DFT results

Pb₂S₃SeSn₂ (space group R3m) | DFT-LDA | atomic volume 24.4 Å³/atom
Al₁₀TaW (space group P312) | DFT-LDA (remark: doubtful) | DOS near EF (about ±0.4 eV) 0.280 states/eV per atom